{"formula": "clean Cu(111) surface", "case": "methoxo(methyl)bis(methylcyclopentadienyl)hafnium adsorbed on a full inhibitor layer of aniline (bound by aniline → C6H6N* + ½ H2; 5.4 per nm²), 1.48 nm² cell", "xc": "transition-state theory on optB88-vdW//r²SCAN+rVV10", "remark": "not checked against measurements; with estimated vibrations", "log10[k_des,mol (s⁻¹)] at 150 °C": 10.3, "log10[k_des,mol (s⁻¹)] at 250 °C": 11.9, "log10[k_des,mol (s⁻¹)] at 350 °C": 13.0}
{"formula": "a-In–Ga–Zn–O with cation ratio In:Ga:Zn = 1:4:1", "case": "O atom (bonded to 2 In and 1 Ga at 1.83 to 2.13 Å), defect-free, quenched sample 2", "xc": "LAK on r²SCAN geometries", "remark": "such values missed their lab check; a learned potential made the glass; the sign means little, as η is near 1", "nuclear quadrupole coupling constant C_Q of ¹⁷O [MHz]": -3.90}
{"formula": "gas-phase bond fission of SnOI yielding SnO + I", "xc": "PBE0-D3(BJ)//ωB97X-D3(BJ)", "remark": "not checked against measurements", "bond strength (BDE, 0 K) [eV]": 1.01}
{"formula": "gas-phase dissociative electron attachment e⁻ + GeH3(OiPr) → GeH3⁻ + OiPr", "xc": "r²SCAN-D4//ωB97X-D3(BJ)", "remark": "not checked against measurements", "Eth (thermochemical, 0 K) [eV]": 1.92}
{"formula": "H_i defect in amorphous In-Ga oxide, cation ratio In:Ga = 1:5", "case": "charge 0, with H bonded to Ga at 2.18 Å, and 2.31 Å from the nearest O", "xc": "r2SCAN meta-GGA", "remark": "a learned potential made the glass", "net Bader charge of H [e]": -0.02}
{"formula": "amorphous Ga2O3", "case": "O atom (bonded to 3 Ga; 2.48 Å from the defect) at interstitial H (charge -1; as a hydroxyl; nearest metals Ga at 2.4 Å, Ga at 2.4 Å, Ga at 2.8 Å, Ga at 3.0 Å and Ga at 3.3 Å)", "xc": "HSE06 on r²SCAN geometries", "remark": "such values missed their lab check; a learned potential made the glass; metals trap two of the electrons, and in HSE06 such forms are almost never as stable as charge +1; includes a lasting rearrangement of the glass", "nuclear quadrupole coupling constant C_Q of ¹⁷O [MHz]": 5.07}
{"formula": "InGaZnO4 in the amorphous phase", "case": "In atom (neighbours O at 2.07, 2.08, 2.10, 2.14 and 2.26 Å; nearest metal Zn at 2.96 Å; 5.43 Å from the defect) at an O vacancy holding one H (charge 0; as H on metal; the missing O was bonded to 1 In and 3 Zn; nearest metals Zn at 1.7 Å, Zn at 1.9 Å, Zn at 2.6 Å, In at 2.7 Å and Ga at 3.2 Å)", "xc": "r2SCAN meta-GGA", "remark": "not checked against measurements; a learned potential made the glass; this method's Ga and In couplings were 30 to 70% too small in two measured radicals; the isotropic part lacks core polarization; this form is never the stable one in HSE06", "isotropic hyperfine parameter a for In-115 [MHz]": 122, "smallest-magnitude principal value of the ¹¹⁵In hyperfine tensor [MHz]": 120, "¹¹⁵In hyperfine coupling tensor principal component (intermediate in magnitude) [MHz]": 121, "¹¹⁵In hyperfine interaction along the principal axis of strongest coupling [MHz]": 125}
{"formula": "a-SiO2 (4.1 OH/nm²)", "case": "reaction [C2H3O2]* + AlMe2(OiPr) → Me* + [C2H3O2]AlMe(OiPr) (AlMe2(OiPr) = isopropoxodimethylaluminium) at a full inhibitor layer of acetic acid (bound by AcOH + OH* → C2H3O2* + H2O; 3.4 per nm²), less one molecule per cell,, 1.45 nm² cell, gas at 10 Pa", "xc": "transition-state theory on r²SCAN+rVV10", "remark": "not checked against measurements; a higher saddle may lie on the way; an unconfirmed saddle; one patch of a glass that a learned potential made; the slab has a lower form; with estimated vibrations", "lg(A/s⁻¹) for the forward reaction of the adsorbed reactant, T = 250 °C": 13.1, "log10 of the rate constant from the adsorbed state in s⁻¹ at 250 °C": -1.7}